First-principles data

DD-r2SCANH with spin-orbit coupling predicts that Rb2LiPS4 (C2/c) has a calculated VBM–CBM gap of 5.40 eV. DFT-HSE06 predicts that RbK2Ba3P3 (#38) has a calculated VBM–CBM gap of 1.27 eV.